First-principles data

## Zr2Se [P63/mmc], +0.5% biaxial strain in the (11-20) plane
LDA results
density of states within about 0.2 eV of the Fermi level: 0.524 states/eV per atom
energy relative to the unstrained cell: 0.746 meV/atom
mean in-plane stress, positive in tension: 1.089 GPa

## Co$_3$CuAl$_2$ [P4mm, #99]
PBEsol results
density of states within about 0.2 eV of the Fermi level: 0.688 states/eV per atom
spin polarisation near the Fermi level: -32.11 %
shear modulus (Hill average): 87.90 GPa
Young's modulus (Hill average): 227.4 GPa
elastic constant C11: 256.0 GPa
elastic constant C12: 136.9 GPa

## MnGa [Pm$\bar{3}$m, #221]
r2SCAN results
density of states within about 0.2 eV of the Fermi level: 0.542 states/eV per atom
mean Fermi velocity: 4.949 10⁵ m/s
spin polarisation near the Fermi level: -56.16 %
largest spin moment on one atom: 3.560 μB

## Ti2MoCu [Fm-3m]
LDA results
density of states within about 0.2 eV of the Fermi level: 0.769 states/eV per atom
mean Fermi velocity: 3.734 10⁵ m/s

## ZrTaGa [Imma, #74]
HSE06 results
density of states within about 0.2 eV of the Fermi level: 0.630 states/eV per atom

## Hf$_2$SnS$_3$Te$_3$ [P3m1, #156]
rVV10+SOC results
density of states within about 0.2 eV of the Fermi level: 0.349 states/eV per atom

## Y$_4$AgGa [P4/mmm, #123]
PBEsol results
density of states within about 0.2 eV of the Fermi level: 1.282 states/eV per atom
shear modulus (Hill average): 28.25 GPa
Young's modulus (Hill average): 72.52 GPa
elastic constant C11: 83.30 GPa
elastic constant C12: 35.54 GPa
elastic constant C13: 46.91 GPa

## Ti$_2$ZrN$_3$ [I4/mmm, #139]
LDA results
density of states within about 0.2 eV of the Fermi level: 0.365 states/eV per atom

## PtZn2In [I-4m2]
r2SCAN results
density of states within about 0.2 eV of the Fermi level: 0.155 states/eV per atom
mean Fermi velocity: 12.16 10⁵ m/s
Drude plasma energy (mean over directions): 6.433 eV
Drude plasma energy (in the basal plane): 7.004 eV
Drude plasma energy (along c): 5.103 eV
resistivity times mean free path, ρλ (mean over directions): 15.36 10⁻¹⁶ Ω m²

## SrCaIr$_2$Fe$_2$Si$_4$ [C222, #21]
HSE06 results
density of states within about 0.2 eV of the Fermi level: 0.385 states/eV per atom

## RuSi [C2/m]
HSE12s results
density of states within about 0.2 eV of the Fermi level: 0.558 states/eV per atom
mean Fermi velocity: 4.253 10⁵ m/s

## HfMnAu$_4$ [C2/m, #12]
PBEsol results
density of states within about 0.2 eV of the Fermi level: 0.379 states/eV per atom
spin polarisation near the Fermi level: 32.20 %
largest spin moment on one atom: 4.018 μB